Simulation summary

- HgAl2SeTe3 in P1, neutral Al vacancy (site 1 of 2), 35 atoms per supercell, pure elements as reference: DFT-PBEsol defect formation energy 2.71 eV
- Pt2Pd13 in P-1, neutral Pd vacancy (site 6 of 7), in the palladium-rich limit, using a cell of 30 atoms: MACE-MPA-0 (machine-learned potential) defect formation energy 1.20 eV
- IrRhPd in P-3m1, neutral Ir-on-Pd antisite defect, 54 atoms per supercell, pure elements as reference: r2SCAN+rVV10 defect formation energy 0.40 eV
- SnSSe, neutral S-on-Se antisite defect in a sheet, 24 atoms per supercell, pure elements as reference: DFT-r2SCAN defect formation energy -0.13 eV
- Hf2ZrN in Pnna, neutral native Zr interstitial, 32 atoms per supercell, pure elements as reference: DFT-r2SCAN defect formation energy 4.40 eV
- Cd8Se7Te in Pm, neutral Se interstitial, 32-atom cell, from the pure elements: optB88-vdW (remark: doubtful: it includes the strain energy of another functional's geometry) defect formation energy 1.64 eV
- IrPdNi2Si2 in P4mm, neutral Ni vacancy, 24 atoms per supercell, pure elements as reference: DFT-PBEsol defect formation energy 1.37 eV
- MgCd3Zn2O6 in R3, neutral O vacancy (site 4 of 4), 24-atom cell, from the pure elements: DFT (LDA) (remark: doubtful: it includes the strain energy of another functional's geometry) defect formation energy 3.13 eV
- YInAl6N8 in Pm, neutral N vacancy (site 7 of 8), 32 atoms per supercell, pure elements as reference: DFT-HSE06 (remark: doubtful: it includes the strain energy of another functional's geometry) defect formation energy 5.57 eV
- Zr8Ga4CN3 in P-3m1, neutral N vacancy (site 1 of 2), 48 atoms per supercell, pure elements as reference: DFT-r2SCAN defect formation energy 4.69 eV
- Rb5H3Cl2 in C2/m, neutral Cl vacancy, 30 atoms per supercell, pure elements as reference: DFT-r2SCAN defect formation energy 4.83 eV
- Ru2NiAgAl6 in Amm2, neutral Ni-on-Ru antisite defect (next to 9 Al, 1 Ni and 4 Ru), 30 atoms per supercell, pure elements as reference: DFT-HSE06 (remark: doubtful: it includes the strain energy of another functional's geometry) defect formation energy 1.61 eV
- YHf2Zn6 in P6/mmm, neutral Y-on-Zn antisite, 27-atom cell, from the pure elements: mBEEF (remark: doubtful: it includes the strain energy of another functional's geometry) defect formation energy 2.55 eV
- ordered Ta0.5Nb0.5Co2 in P-6m2, neutral Co vacancy (site 3 of 3), 36 atoms per supercell, pure elements as reference: r2SCAN+rVV10 defect formation energy 2.28 eV
- Ca3Y3AgS8 in R-3m, neutral Ag-on-Y antisite defect, 30 atoms per supercell, pure elements as reference: DFT-HSE06 (remark: doubtful: it includes the strain energy of another functional's geometry) defect formation energy 5.85 eV
- LiGaO2 in I-42d, neutral Li vacancy, 32-atom cell, from the pure elements: DFT (LDA) (remark: doubtful: it includes the strain energy of another functional's geometry) defect formation energy 5.72 eV
- MgPd5Zn2 in I4/mmm, neutral Mg vacancy, 32 atoms per supercell, pure elements as reference: PET-OMAD-S (machine-learned potential) defect formation energy 3.41 eV
- Ti2Nb2CN3 in P4/mmm, neutral Nb-on-Ti antisite (next to 6 N), 32-atom cell, from the pure elements: DFT-r2SCAN defect formation energy 1.58 eV
- TiSn2PtSe8 in P1, neutral Sn vacancy (site 2 of 2), 24 atoms per supercell, pure elements as reference: rev-vdW-DF2 (remark: doubtful: it includes the strain energy of another functional's geometry) defect formation energy 2.09 eV
- SrNiCu2 in R3m, neutral Ni vacancy, 32 atoms per supercell, pure elements as reference: DFT-r2SCAN defect formation energy 0.56 eV
- ZnSnGe2O7 in C2, neutral Zn-on-Ge antisite defect, 33 atoms per supercell, pure elements as reference: MACE-MPA-0 (machine-learned potential) defect formation energy 4.00 eV
- Ca2Zn3Ga4Si in P-4m2, neutral Ga-on-Zn antisite (4-fold site), 30-atom cell, from the pure elements: PET-MAD-S 1.6 (machine-learned potential) defect formation energy 0.04 eV
- Ba3Sc2Bi4 in C2/m, neutral Ba vacancy (3-fold site), 27-atom cell, from the pure elements: DFT-HSE06 (remark: doubtful: it includes the strain energy of another functional's geometry) defect formation energy 4.22 eV
- K2PdF3Cl in Amm2, neutral Cl vacancy, 28 atoms per supercell, pure elements as reference: SevenNet-l3i5 (machine-learned potential) defect formation energy 1.57 eV
- FeNiAs in P31m, neutral H interstitial defect, 27 atoms per supercell, pure elements as reference: DFT-PBEsol (remark: not the ground state) defect formation energy 0.61 eV
- Fe15Pd in Pm-3m, neutral Pd-on-Fe antisite defect (site 1 of 4), in the iron-rich limit, using a cell of 32 atoms: PET-OMat-S (machine-learned potential) defect formation energy 0.26 eV
- Sc2Fe3Ir in R-3m, neutral Sc-on-Ir antisite, 24-atom cell, from the pure elements: DFT-r2SCAN defect formation energy 3.40 eV
- MnFe6Ge in P-6m2, neutral Ge-on-Fe antisite defect (site 2 of 2), 24 atoms per supercell, pure elements as reference: PET-OMat-S (machine-learned potential) defect formation energy 0.08 eV
- GeSiC in Cm, neutral Si vacancy (next to 2 C), 36 atoms per supercell, pure elements as reference: MACE-MPA-0 (machine-learned potential) (remark: doubtful: it relaxed to a cell whose proportions differ from the given one's by over 8%) defect formation energy 1.75 eV
- MoCu3Te4 in P-43m, neutral Te vacancy, 32 atoms per supercell, pure elements as reference: r2SCAN+SOC (remark: doubtful: it includes the strain energy of another functional's geometry) defect formation energy 2.98 eV
- La3NiAl5 in P31m, neutral Ni-on-Al antisite (9-fold site), 27-atom cell, from the pure elements: AM05 (remark: doubtful: it includes the strain energy of another functional's geometry) defect formation energy 0.12 eV
- V6CrGe in Pm-3, neutral vanadium-on-Cr antisite defect, 32 atoms per supercell, pure elements as reference: PET-OMat-S (machine-learned potential) defect formation energy 0.08 eV